## Ru(C6H6)(chd) adsorbed on Ru(10-11), chd: 1,3-cyclohexadiene
rev-vdW-DF2 results
d_min(C–Ru), adsorbate C to surface Ru: 2.23 Å
maximum Ru–C bond distance in the adsorbate: 2.37 Å
d_max(C-C) within the adsorbate: 1.54 Å